{"formula": "layered CoLiO2", "case": "(11-20) surface, 7.0 Å thick film", "xc": "MACE-MPA-0 (machine-learned potential)", "surface energy σ [J m⁻²]": 1.40}
{"formula": "GeTiO3", "sg": "R-3", "xc": "DFT (PBE)", "ΔEf [eV/atom]": -2.30}
{"formula": "CsCl-type PbLi", "case": "(110) surface, 9.9 Å thick film", "xc": "DFT (PBE)", "N(E) within ~0.2 eV of EF [states/eV per atom]": 0.465}
{"formula": "SnVSe4", "sg": "P2/m", "case": "2D slab, 2 ML", "xc": "PBE+D3(BJ)", "energy of cleavage [J m⁻²]": 0.49}
{"formula": "Ni2CuAl", "sg": "Pmm2", "case": "(110) surface, 4.2 Å film", "xc": "DFT (PBEsol)", "N(E) within ~0.2 eV of EF [states/eV per atom]": 0.717}
{"formula": "BaLaGaO4", "sg": "P212121", "case": "Al substituting for Ga, 1 in 4", "xc": "DFT (PBEsol)", "remark": "doubtful: it includes the strain energy of another functional's geometry", "substitutional energy [eV]": -2.70}
{"formula": "CdHg2Zn3Se6", "sg": "Cm", "case": "(010) surface, 12.7 Å film", "xc": "DFT (PBE)", "surface energy σ [J m⁻²]": 0.17}
{"formula": "GaSc5N6", "sg": "C2/m", "xc": "DFT (PBE)", "a-axis length [Å]": 13.87, "cell length b [Å]": 3.174, "c-axis length [Å]": 6.314, "calculated density [g/cm^3]": 4.642, "average nearest-neighbor distance ⟨dNN⟩ [Å]": 2.226, "angle between the a and c axes of the conventional cell [deg]": 103.2}